Computed values

MgNiCl4, sheet; PBE; electron affinity 5.44 eV
PbO, sheet, +2% biaxial strain in its plane; HSE06@PBE; electron affinity 1.96 eV
BiSbSTe2, sheet, +1% equibiaxial in-plane strain; PBE+SOC; electron affinity 4.86 eV
In5GaSe6, sheet; PBE+D3(BJ) (remark: doubtful); electron affinity 4.39 eV